Calculated properties

A substitutional Nb impurity at the Hf site in anatase hafnium dioxide (under -0.5% of biaxial strain in the (001) plane, 1 in 10) was studied in GGA-PBEsol, where its lattice constant a equals 3.953 Å, its lattice constant c equals 10.48 Å, its mean distance from the doped site to its 6 nearest neighbours equals 2.039 Å and its change in volume per atom equals -0.462 %. NbO4Ti(100) surface (Imm2) (3.9 Å film) was studied in r²SCAN, where its work function equals 3.49 eV. Within r2SCAN+rVV10, a (001)-cut slab of Fe3Ni2 (about 13 Å thick ({100} on the underlying tetragonal axes), with Pd for the outermost Ni) is found to have a magnetic moment of 1.91 μB per atom. CdHgS5Zn3(11-20) surface (R3m) (3.9 Å film) was studied in GGA-PBEsol, where its surface energy equals 0.31 J/m². The (100) surface of PtPdSi2 (Pmn21) (3.5 Å film) was studied in GGA-PBEsol, where its surface energy equals 1.43 J/m². Within GGA-PBEsol, As2Co2Sr(101) surface (I4/mmm) (3.7 Å film) is found to have a mean distance to the nearest neighbour of 2.415 Å, a distance between the film's outermost nuclei of 2.828 Å and a shortest distance between two atoms of 2.252 Å. alpha-germanium(II) telluride was studied in HSE06@PBE, where its theoretical smallest direct gap equals 0.723 eV. zinc monoselenide (Fm-3m) was studied in optB88-vdW (remark: doubtful), where its density of states within about 0.4 eV of the Fermi level equals 0.257 states/eV per atom. Within GGA-PBEsol, a neutral As-on-In antisite (site 1 of 2) in As2GaIn3P2 (Amm2) (32-atom cell, from the pure elements) is found to have a formation energy of 1.59 eV. When bulk ZnS (β (cubic)) is measured, the band gap is 3.6 eV (direct). Within r²SCAN, 9R-zinc(II) sulfide(11-20) surface (7.7 Å film) is found to have a theoretical band gap of 3.09 eV. Within GGA-PBEsol, a 2D sheet of Mo2S3Te is found to have a lattice constant a of 3.228 Å, a lattice constant b of 5.550 Å, a mean distance to the nearest neighbour of 2.439 Å, a height between the outermost atoms of 3.498 Å and a mean distance from S to its 3 nearest neighbours of 2.395 Å. chalcopyrite CGSe(110) surface (5.9 Å film) was studied in r²SCAN, where its ionization energy equals 5.51 eV. A substitutional vanadium impurity at the Mo site (next to 6 Se) in Mo2SSe3 (P3m1) (1 in 8) was studied in PBE+D3(BJ), where its lattice constant a equals 3.249 Å, its lattice constant c equals 12.44 Å, its mean distance from the doped site to its 6 nearest neighbours equals 2.472 Å and its change in volume per atom equals -0.774 %. Within PET-OMat-S (machine-learned potential), C2WZr (P-6m2) is found to have an elastic constant C44 of 112.4 GPa. CdMg3O8Pb2 (R-3m) was studied in MACE-MPA-0 (machine-learned potential), where its shear modulus (Hill average) equals 46.03 GPa, its Young's modulus (Hill average) equals 122.3 GPa, its highest zone-centre vibration of the computed cell equals 554.8 cm⁻¹, its energy of mixing from Cd2PbO4 and Mg2PbO4 in the Fd-3m structure equals 22.68 meV/atom, its Poisson's ratio (Hill average) equals 0.328 and its longitudinal speed of sound in a polycrystal equals 5.227 km/s. A 2D sheet of AlGa2Li3S6 (C2) (1 layer) was studied in PBE+D3 (remark: doubtful: it includes the strain energy of another functional's geometry), where its cleavage energy equals 0.31 J/m². Al2CdSb4Sn(010) surface (Cm) (11.2 Å film) was studied in GGA-PBEsol, where its theoretical band gap equals 0.35 eV. Within RPBE, a substitutional Sn impurity at the Sb site in marcasite-type ruthenium diantimonide (1 in 16) (remark: doubtful) is found to have a substitution energy of 0.55 eV. A (110) film of ZnO (about 10 Å thick, with Cd for the outermost Zn) was studied in revPBE, where its theoretical smallest direct gap equals 0.452 eV. O substituting for N in CsLaNF (R3m) (1 in 7) was studied in PBEsol+D3(BJ) (remark: doubtful), where its net spin moment of the cell equals 0.407 μB and its largest spin moment on one atom equals 0.009 μB. Nb3Ni8 (C2/m) was studied in GGA-PBE, where its density of states within about 0.4 eV of the Fermi level equals 0.603 states/eV per atom. trimagnesium diphosphide(11-20) surface (P-3m1) (10.3 Å film) was studied in GGA-PBE, where its electron affinity equals 3.51 eV. Within MACE-MPA-0 (machine-learned potential), a neutral V-on-Nb antisite (site 2 of 2) in Nb4VSe8 (P63/mmc) (26-atom cell, from the pure elements) is found to have a formation energy of 0.82 eV. Experimentally, TiSi2 (Fddd) has a work function of 3.95 eV. Within LDA, the (001) surface of C49 TiSi2 (Cmcm) (5.3 Å film) is found to have a work function of 4.69 eV.